DFT results

clean m-HfO2(001), surface Hf atom (bonded to 5 O, and to F of the adsorbate; 0.9 Å below the adsorbate-free surface's top heavy atom; Hf-O 2.01 to 2.19 Å, Hf-adsorbate F 2.12 Å) beside reacted hexafluorobutadiene (split into C4F4 (on Hf and O) and 2 × F (on Hf)), adsorbed at a surface density of 0.95 × 10¹⁴ per cm² by PBEsol ΔSCF on r2SCAN+rVV10 geometries (remark: its lab check passed, but had no case like this; the surface is metastable, as it has a lower form; other products may be lower; less sure for a transition metal in a compound) → Hf 4f7/2 relative binding energy (substrate line set to zero) -0.28 eV